Calculated properties

TaMo3S8 (Imm2, orthorhombic), +4.5% (010) biaxial strain by rev-vdW-DF2 => DOS near EF (about ±0.4 eV) 0.277 states/eV per atom, ΔE vs. the undeformed cell 54.42 meV/atom, average of the two in-plane principal stresses (tension taken as positive) 10.18 GPa
TiV2NbO8 (Cmmm, orthorhombic) by LDA => DOS near EF (about ±0.4 eV) 0.468 states/eV per atom, spin polarization near the Fermi level 82.33 %, largest atomic spin magnetic moment 1.255 μB
FePt3Ni2 (Pmmm), +0.5% biaxial strain in the (001) plane by GGA-PBE => DOS near EF (about ±0.4 eV) 1.224 states/eV per atom, spin polarization near the Fermi level -42.00 %, largest atomic spin magnetic moment 3.016 μB, ΔE vs. the undeformed cell 0.792 meV/atom, average of the two in-plane principal stresses (tension taken as positive) 1.887 GPa
Lu2ScAl9 (P-3m1, trigonal) by GGA-PBEsol => DOS near EF (about ±0.4 eV) 0.348 states/eV per atom
Si2GeSn (Cm, monoclinic), ε_[100] = +1%, uniaxial by LDA => DOS near EF (about ±0.4 eV) 0.120 states/eV per atom
EuPb3 (P4/mmm, tetragonal) by WC => DOS near EF (about ±0.4 eV) 0.979 states/eV per atom, largest atomic spin magnetic moment 6.752 μB
WMo2ReS8 (Pmm2, orthorhombic), ε_[010] = +2.4%, uniaxial by rev-vdW-DF2 => DOS near EF (about ±0.4 eV) 0.235 states/eV per atom, ΔE vs. the undeformed cell 1.102 meV/atom, uniaxial stress (tension positive) 0.984 GPa
Ta3VC4 (P21/m, monoclinic) by GGA-PBEsol => DOS near EF (about ±0.4 eV) 0.380 states/eV per atom
Nb3AlC2 (P63/mmc, hexagonal) by RPBE => DOS near EF (about ±0.4 eV) 0.286 states/eV per atom
AgAlTe2O8 (P2/c, monoclinic) by GGA-PBEsol => DOS near EF (about ±0.4 eV) 0.162 states/eV per atom
Mo3VS8 (Pmm2), +0.5% biaxial strain in the (010) plane by r²SCAN => DOS near EF (about ±0.4 eV) 0.228 states/eV per atom
Ga7AsSb6 (R3m, rhombohedral) by r²SCAN (remark: doubtful) => DOS near EF (about ±0.4 eV) 0.024 states/eV per atom